DFT results

Formula, Symmetry, System, Method, Remark, Result
amorphous GaZnO_x (Ga/Zn = 1/1), -, "Zn atom (bonded to 4 O; 3.10 Å from the defect) at an O vacancy holding one H (charge +1; as H on metal; the missing O was bonded to 2 Ga and 2 Zn; nearest metals Zn at 1.8 Å, Zn at 2.0 Å, Ga at 2.5 Å, Zn at 3.0 Å and Ga at 3.0 Å)", r²SCAN, "not checked against measurements; a learned potential made the glass; without the cell's charged background, about 0.2 eV higher per unit of positive charge; with the core hole its sign may differ", "initial-state contribution to the Zn 1s binding energy shift from the average over Zn atoms in the defect-free film 0.29 eV; initial-state contribution to the Zn 1s binding energy shift, referenced to the same atom with no defect present -0.12 eV"
silicon (100) surface in the 2×1 reconstruction with one hydrogen atom bonded to each dimer atom, -, "In atom (bonded to H and 3 Cl) of intact adsorbed InCl3, coverage 0.85 per nm²", r2SCAN on r2SCAN+rVV10 geometries, "at best metastable, as a reacted form is lower", Bader effective charge of indium in the ground state 1.57 e
amorphous phase of In-Ga-Zn-O with 2:2:1 cation stoichiometry, -, "O atom (bonded to 2 In and 1 Zn; 3.58 Å from the defect) at interstitial H (charge -1; as a hydroxyl; nearest metals Ga at 2.3 Å, Ga at 2.8 Å, In at 2.9 Å, Zn at 2.9 Å and In at 3.3 Å)", LAK on r2SCAN geometries, "such values missed their lab check; a learned potential made the glass; metals trap two of the electrons, and in HSE06 such forms are almost never as stable as charge +1; includes a lasting rearrangement of the glass", electric quadrupole coupling constant C_Q of the O-17 nucleus 5.32 MHz
RuAl, Pm-3m, "free-standing 0.43 nm thick (111) film, 5 atomic layers, both faces Al-terminated", RPBE on rescaled r2SCAN geometries, this method missed its lab check on elements' work functions, WF 4.44 eV
OH-terminated amorphous Al2O3 (7.2 OH nm⁻²), -, "surface O atom (bonded to 3 Al; 3.0 Å below the adsorbate-free surface's top heavy atom) beside reacted SiMeCl3 (split into CH3Cl2Si (on O) and Cl (with no bond to the surface)), coverage 0.90 per nm²", r2SCAN+rVV10, "one small patch, and a learned potential made the glass; the surface is metastable, as it has a lower form; other products may be lower", minimum O–Al bond length 1.74 Å; distance from O to its farthest bonded Al neighbor 1.86 Å
electron-induced loss of a singly charged hydrogen cation from gas-phase CHBrI2 leaving neutral CBrI2 and 2 free electrons, -, -, ωB97M-V//ωB97X-D3(BJ), -, 0 K thermochemical limit for the reaction 17.37 eV
bare TiN(100) compared with a-Si3N4 terminated by 4.3 NH2 and 4.3 NH groups per nm², -, "initial uptake of tricarbonyl(2,3-dimethylbutadiene)ruthenium after the inhibitor butanal (100 Pa; a layer with a one-molecule gap in each cell wherever it stays), precursor at 10 Pa", transition-state theory on rev-vdW-DF2//r2SCAN+rVV10 (no better than guessing on published processes), "this method missed its lab check on sticking probabilities; first steps on ideal surfaces, not a film's selectivity; one patch of a glass that a learned potential made; the limits are for a further step that takes 1 s or no time; the slab has a lower form; this approach missed its lab check on selectivity; uptake on TiN(100) is rough", "lower-bound log₁₀ uptake-rate ratio, TiN(100)/Si3N4, at 150 °C -21.3; lower-bound log₁₀ uptake-rate ratio, TiN(100)/Si3N4, at 250 °C -20.3; lower-bound log₁₀ uptake-rate ratio, TiN(100)/Si3N4, at 350 °C -19.6; log10 of the TiN(100)/Si3N4 uptake rate ratio, upper limit, at 150 °C -11.2; log10 of the TiN(100)/Si3N4 uptake rate ratio, upper limit, at 250 °C -9.5; log10 of the TiN(100)/Si3N4 uptake rate ratio, upper limit, at 350 °C -8.4"
solution-phase equilibrium S2O3²⁻ + [Co(H2O)6]²⁺ ⇌ [Co(S2O3)(H2O)5]⁰ + H2O (solvent: water), -, "ligand, in any protonation state: thiosulfate", ωB97M-V/SMD//B3LYP-D4 with 12 explicit outer waters, this method missed its lab check; the method's mean absolute error on like measurements is 1.8 log units, lg K for complex formation at 25 °C 6.3; ΔG°_rxn(25 °C) -36.2 kJ mol⁻¹
CNC(CH3)NC(ads) → CNC(CH2)NC(ads) + H(ads) on Rh(111) at an O precoverage of 9.9 nm⁻², -, 1.01 nm² cell, optB88-vdW//rev-vdW-DF2, "the same calculation in rev-vdW-DF2 missed its lab check on clean surfaces' barriers; the layer rearranges into a higher form than its reference, and a lower one may exist; the search may have missed a lower arrangement of the layer", "activation energy from the adsorbed reactant 2.29 eV; Ea of the reverse step, with the products adsorbed apart as the reference 1.17 eV; ΔEa,app (covered − clean), with gas-phase reference states 2.50 eV"
an isolated pair of neutral Ca and Nb atoms, -, "lowest electronic state found, relative to the separate atoms", scalar-relativistic Hartree-Fock, not checked against measurements, V(r = 0.25 Å) 8735.9 eV; V(r = 0.3 Å) 5779.6 eV; V(r = 0.35 Å) 4010.5 eV; V(r = 0.4 Å) 2767.6 eV; V(r = 0.45 Å) 1977.8 eV; V(r = 0.5 Å) 1461.8 eV
cubic NiAl (nickel monoaluminide), "Pm-3m, no. 221", "Na diffusing by the vacancy mechanism, on Al's site, paired with a vacancy of Al", r²SCAN, not checked against measurements; an upper bound; activation energies built on it missed their lab check, "migration barrier in all three dimensions 2.23 eV; highest saddle-point energy for solute jumps, relative to the most stable solute–vacancy pair 1.09 eV"
clean Cu(111) surface, -, "reaction Mo(NMe2)4 → Mo(NMe2)3* + NMe2* (Mo(NMe2)4 = tetrakis(dimethylamido)molybdenum), 0.88 nm² cell", r2SCAN+rVV10, crowded by its periodic images; the saddle may be that of another motion, Mo–N separation at the saddle point for the bond that breaks 3.36 Å; minimum possible magnitude of the transition state's imaginary frequency 119 cm⁻¹